DFT results

GGA-PBEsol predicts that CsAg2TaTe3Se [Ama2] has an E_f of -0.47 eV/atom.